compound	space group	case	theory	calculated smallest direct gap [eV]
Lu2TlF7	Cmmm	(100) surface plane, 6.9 Å slab	HSE06	6.901
Li2PdBr6	P-31m	nanosheet, 4 ML	r2SCAN+D3(BJ)	1.347